Calculated properties

Task: estimate the PET-OMat-S (machine-learned potential) result for MgHg3Se2Te2 [Cmm2].
Answer: heat of formation -0.4 eV/atom

Q: What does DFT-PBEsol give for tantalum niobium phosphide (TaNbP2) [Pmm2] (remark: without LO-TO splitting)?
A: The highest Γ-point phonon frequency is 402 cm^-1.

Task: estimate the AM05 result for MgZnTiSnO6 [R3].
Answer: theoretical electronic band gap 2.8 eV

Task: estimate the PBEsol+SOC result for Na3MnH6 [R-3].
Answer: theoretical electronic band gap 0.0 eV

Task: estimate the AM05 result for Pb4SbBiO [I4mm].
Answer: average volume per atom 28 Å³ per atom

Q: What does BLYP give for calcium manganese oxide (Ca2MnO3) [Immm]?
A: The heat of formation is -2.7 eV/atom.

Task: estimate the rev-vdW-DF2 result for palladium oxide (PdO2) [P6_3mc] (+1.5% biaxial strain in the (0001) plane).
Answer: theoretical min. direct gap 1.368 eV

Q: What does PET-OMat-S (machine-learned potential) give for LiHgSeI [R3m]?
A: The heat of formation is -0.7 eV/atom.